A15 Ta3Au in Pm-3n by DFT (LDA) → density of states within about 0.2 eV of the Fermi level 1.387 states/eV per atom
NbRu in R-3m by DFT (LDA) → density of states within about 0.2 eV of the Fermi level 1.241 states/eV per atom, mean Fermi velocity 4.356 10⁵ m/s
beta-tin elemental silicon in I41/amd by SCC-DFTB (tight binding) → density of states within about 0.2 eV of the Fermi level 0.403 states/eV per atom, mean Fermi velocity 10.90 10⁵ m/s, energy relative to the Pm-3m structure 59.01 meV/atom
PrGa2Al2 in I4/mmm by DFT-PBE → density of states within about 0.2 eV of the Fermi level 1.103 states/eV per atom, spin polarisation near the Fermi level 56.75 %, largest spin moment on one atom 2.108 μB
CuNi3 in I4/mmm, pressure: 6 GPa by DFT-PBEsol → density of states within about 0.2 eV of the Fermi level 1.203 states/eV per atom, mean Fermi velocity 2.192 10⁵ m/s, spin polarisation near the Fermi level -66.12 %, largest spin moment on one atom 0.551 μB
copper (Cu) in Fm-3m by revPBE → density of states within about 0.2 eV of the Fermi level 0.299 states/eV per atom, mean Fermi velocity 11.19 10⁵ m/s, shear modulus (Hill average) 52.45 GPa, Young's modulus (Hill average) 139.3 GPa, elastic constant C11 169.6 GPa, elastic constant C12 117.3 GPa [expt.: shear modulus = 48 GPa (bulk), Young's modulus = 129.8 GPa (isotropic), C11 = 169 GPa (fcc), C12 = 123 GPa (fcc, single crystal, 298 K)]
CoBC in P-6m2, pressure: 1.5 GPa by DFT-PBEsol → density of states within about 0.2 eV of the Fermi level 1.032 states/eV per atom, mean Fermi velocity 1.911 10⁵ m/s, spin polarisation near the Fermi level -86.18 %, largest spin moment on one atom 1.536 μB
PbSiCSn in Pmm2, on the lattice of GeSiCSn by DFT (LDA) → density of states within about 0.2 eV of the Fermi level 0.260 states/eV per atom
LaNi2Ge2 in I4/mmm, in the LaNi2P2 lattice by r2SCAN+rVV10 → density of states within about 0.2 eV of the Fermi level 0.743 states/eV per atom
dicopper telluride (Cu2Te) in F-43m by DFT-r2SCAN → density of states within about 0.2 eV of the Fermi level 0.181 states/eV per atom, mean Fermi velocity 4.293 10⁵ m/s
La3Tl in Pm-3m, +0.5% biaxial strain in the (001) plane by DFT-PBE → density of states within about 0.2 eV of the Fermi level 1.295 states/eV per atom
CoCu3Al4 in P3m1 by LAK → density of states within about 0.2 eV of the Fermi level 0.350 states/eV per atom, spin polarisation near the Fermi level -15.22 %, largest spin moment on one atom 1.738 μB
Ti2SiGe in C2/m, +2.4% biaxial strain parallel to (001), zero out-of-plane strain by PBE+SOC → density of states within about 0.2 eV of the Fermi level 0.588 states/eV per atom
Ti2NI in P-6m2 by WC → density of states within about 0.2 eV of the Fermi level 0.813 states/eV per atom, mean Fermi velocity 2.213 10⁵ m/s
ScTaAl2 in Pmn21 by DFT-PBEsol → density of states within about 0.2 eV of the Fermi level 0.631 states/eV per atom
Hf2S2SeTe in P3m1, in the Mo2S2SeTe lattice by PBE+D3(BJ) → density of states within about 0.2 eV of the Fermi level 0.698 states/eV per atom